Computed values

| compound | space group | case | method | valence band maximum below the vacuum level [eV] |
|---|---|---|---|---|
| Ba2Nb2O7(130) surface | Cmc21 | terminated by O over O and Ba, from the bulk band edges | HSE | 6.55 |
| GdO2(110) surface | C2/m | terminated by O over Gd, from the bulk band edges | r²SCAN | 5.02 |
| monoclinic lanthanum phosphate(001) surface | - | terminated by half a plane of O over La, from the bulk band edges | r²SCAN | 7.66 |
| Mg6ZrO8 | Fm-3m | (100) surface, ending in O over Mg4O2, from the bulk band edges | HSE | 6.45 |
| palmierite-type barium orthovanadate(01-12) surface | - | terminated by O over Ba, from the bulk band edges | r²SCAN | 6.08 |
| BiO2 (bismuth dioxide) | Pnna | (010)-oriented surface, terminated by half a plane of Bi over O, from the bulk band edges | r²SCAN | 5.74 |
| Sr2SnVO6(001) surface | P21/c | terminated by 2 O over SnV, from the bulk band edges | HSE | 5.90 |
| AgSiTeO6(001) surface | C2/c | terminated by half a plane of Ag over 3 O, from the bulk band edges | HSE | 8.14 |